First-principles data

Compound	Symmetry	Case	Theory	Remark	Uniaxial stress (tension positive) [GPa]
strontium copper oxide (Sr2CuO3)	Immm	-0.75% uniaxial strain parallel to [010]	GGA-PBE	doubtful	-1.020
ordered CuScS1.5Se0.5	C2	uniaxial ε_[100] = -3%, ε_⊥ = 0	GGA-PBEsol	doubtful	-2.494
B2 CuZr	-	+0.8% uniaxial strain parallel to [110]	GGA-PBEsol	doubtful	0.325
RuNiCuAl	P4mm	-2% uniaxial strain along [001]	GGA-PBEsol	doubtful	-2.619
stannite Cu2CdSiTe4	I-42m	uniaxial ε_[110] = +2.4%, ε_⊥ = 0	GGA-PBEsol	doubtful	2.146
ordered In0.4Ga0.6N	C2	-3% uniaxial strain parallel to [010]	GGA-PBEsol	doubtful	-3.607
yttrium nickel silicide (Y3Ni6Si2)	Im-3m	+1.2% uniaxial strain parallel to [111]	GGA-PBE	doubtful	2.284
strontium titanium iron oxide (Sr2TiFeO6)	Fm-3m	-1.5% uniaxial strain parallel to [110]	r2SCAN meta-GGA	-	-3.848
AlGaO3	R3c	+1% uniaxial strain along [0001], other dimensions held	GGA-PBEsol	doubtful	3.992
SnSiO4	P21	+4.5% uniaxial strain along [010]	MACE-MPA-0 (machine-learned potential)	doubtful: it relaxed to a cell whose proportions differ from the given one's by over 8%	2.794
CdNi3O4	Pm-3m	+0.5% uniaxial strain along [111]	GGA-PBEsol	-	0.453
SrSi6N8	Imm2	uniaxial ε_[001] = -4.5%, ε_⊥ = 0	r2SCAN meta-GGA	-	-18.20
B20 FeSi	-	-3% uniaxial strain parallel to [001]	GGA-PBEsol	doubtful	-11.69
sodium zinc phosphide (NaZnP)	P4/nmm	+1.5% uniaxial strain parallel to [001]	GGA-PBE	-	0.850
CsB2C6	Amm2	-1.6% uniaxial strain along [010]	GGA-PBE	-	-3.415
bismuth antimonide (BiSb)	P21/m	-2% uniaxial strain parallel to [001]	PBE+D3	-	-1.869
bismuth selenide (Bi2Se)	P-3m1	uniaxial ε_[11-20] = +3.6%, ε_⊥ = 0	PBE+D3(BJ)	-	2.174
Co-Cu compound CoCu	P-6m2	+2% uniaxial strain parallel to [11-20]	GGA-PBEsol	doubtful	3.951
α-Si3N4	P31c	-2.4% uniaxial strain parallel to [0001]	GGA-PBE	-	-9.509
strontium palladium zinc germanide (SrPdZnGe2)	I-4m2	+3% uniaxial strain parallel to [100]	GGA-PBE	-	2.764
Pt-Ni-Zn compound PtNi4Zn5	C2/m	+1.5% uniaxial strain parallel to [100]	GGA-PBE	-	1.595
Nb4C3Si	P63/mmc	-2% uniaxial strain along [0001]	r2SCAN meta-GGA	-	-5.605
Pd-Au-Cu compound Pd3AuCu4	Pmm2	uniaxial ε_[001] = -3%, ε_⊥ = 0	GGA-PBEsol	doubtful	-9.835
γ-TiCu	P4/nmm	uniaxial ε_[110] = +1.5%, ε_⊥ = 0	GGA-PBEsol	doubtful	3.623